DFT results

* Ni (Fm-3m), free-standing 0.52 nm thick (100) film, 3 atomic layers: RPBE on rescaled PBEsol geometries (remark: this method missed its lab check on elements' work functions) work function Φ 4.67 eV
* H adsorbed on clean Au(100), coverage 0.7 nm⁻², 1.34 nm² cell: rev-vdW-DF2//r2SCAN+rVV10 (remark: r2SCAN+rVV10 missed its lab check on level shifts) Φ 5.31 eV, Δφ vs. the unmodified surface 0.00 eV
* adlayer of vtms on Al/Cu-terminated θ-CuAl2(101), 1.41 nm² cell, vtms: vinyltrimethylsilane, SiC5H12: rev-vdW-DF2 work function at an adsorbate density of 0.7 nm⁻² 4.35 eV, q_Bader per adsorbate (average, 0.7 nm⁻²) -1.28 e, work function at an adsorbate density of 1.4 nm⁻² 4.21 eV, q_Bader per adsorbate (average, 1.4 nm⁻²) -1.20 e, work function at an adsorbate density of 2.1 nm⁻² 4.13 eV, q_Bader per adsorbate (average, 2.1 nm⁻²) -1.24 e
* Ru₂Al₃ (No. 139), free-standing [100] nanowire (d = 0.75 nm), 10 atoms per repeat, as Al6Ru4: RPBE on rescaled r2SCAN geometries (remark: this method missed its lab check on elements' work functions) work function Φ 4.10 eV